First-principles data

At the DFT-PBEsol level, Ba2CaO3 (#71) shows a lowest Γ-point phonon frequency excluding acoustic modes (imaginary reported as negative) of -101.0 cm⁻¹.

According to DFT-HSE06, ordered Cd0.8Zn0.2S0.2Te0.8 (#160) (under biaxial strain of -1.5% in the (11-20) plane, other dimensions fixed) has a lowest Γ-point phonon frequency excluding acoustic modes (imaginary reported as negative) of 21.94 cm⁻¹.

At the PET-OMat-S (machine-learned potential) level, CoAuBi3 (#11) (under biaxial strain of +2% in the (001) plane, other dimensions fixed) shows a lowest Γ-point phonon frequency excluding acoustic modes (imaginary reported as negative) of 26.05 cm⁻¹.

At the DFT-PBEsol level, In4AsBi3 (#215) (same cell size and shape as Ga4AsBi3) shows a lowest Γ-point phonon frequency excluding acoustic modes (imaginary reported as negative) of -42.66 cm⁻¹.

At the DFT-PBEsol level, Cu2GeS2Te (#44) shows a lowest Γ-point phonon frequency excluding acoustic modes (imaginary reported as negative) of 66.60 cm⁻¹.

At the HISS level, WPt2Ni (I4/mmm) shows a lowest Γ-point phonon frequency excluding acoustic modes (imaginary reported as negative) of 113.1 cm⁻¹.

According to DFT-HSE06, Cd4MgZnSe5Te (Cm) has a lowest Γ-point phonon frequency excluding acoustic modes (imaginary reported as negative) of 37.03 cm⁻¹.

At the rVV10 level, Sn2TaSe4Te2 (#12) ((001) plane strained biaxially by -0.5%) shows a lowest Γ-point phonon frequency excluding acoustic modes (imaginary reported as negative) of -78.80 cm⁻¹.